First-principles data

| Formula | Space group | Method | Incompressibility [GPa] |
|---|---|---|---|
| BaGaAlO₄ | C2 | r2SCAN | 78 |
| TaPd₆Pt | I4/mmm | r2SCAN | 206 |
| Ti4NbO8 | Cm | r²SCAN+U+rVV10 | 105 |
| Y₃Pd | Pnma | r²SCAN+rVV10 | 55 |
| TiPt₈ | I4/mmm | r2SCAN | 266 |
| AuIn24As7Se24 | P1 | r²SCAN+rVV10 | 32 |
| CuScW₂O₈ | P2/c | r2SCAN | 135 |
| BeHfTe | Cmcm | r²SCAN+rVV10 | 53 |
| Bi₇O₅F₁₁ | C2 | r2SCAN | 65 |
| LuBiTe₃ | R3̄m | r²SCAN+rVV10 | 28 |
| La₄SiO₂ | Cmcm | r²SCAN+rVV10 | 83 |
| PbNi₇Ge₁₂O₃₂ | Cm | r²SCAN+U | 151 |
| Y4Pt3Zn | Pmm2 | r2SCAN | 96 |
| Ga₇BN₈ | Cm | r2SCAN | 209 |
| ThNi₂In | Pmma | r2SCAN | 104 |
| Cu₂Nb₃Se₆ | Cmc2₁ | r²SCAN+rVV10 | 88 |
| VCr | Pm-3m | r2SCAN | 137 |
| Sr₁₃Mn₈O₃₀ | P1̄ | r²SCAN+U | 109 |
| Y2SiS | Cmcm | r2SCAN | 93 |
| Ta₂MoOs | Fm3̄m | r2SCAN | 279 |
| Zr₂RuGa₃ | P6₃/mmc | r2SCAN | 151 |
| Zr₄₈CrSi₁₅ | P1 | r2SCAN | 114 |
| lithium zirconium nitride | P3̄m1 | LDA | 153 |
| ZrNi₄As₂ | P4₂/mnm | r2SCAN | 187 |
| RbZnAs | P6̄m2 | r²SCAN+rVV10 | 37 |
| CaV₄O₁₀ | P1̄ | r²SCAN+U | 100 |
| kesterite AgCuZnSnS₄ | - | r²SCAN+rVV10 | 73 |
| Ta₂₄W₇Bi | Fmmm | r2SCAN | 216 |
| Ge₇TaTe₁₆ | I4̄ | r²SCAN+rVV10 | 18 |
| ScNi₃₁ | I4/mmm | r2SCAN | 205 |
| vanadium diantimonide | I4/mcm | r2SCAN | 71 |
| La4As2I3 | P-3m1 | r²SCAN+rVV10 | 32 |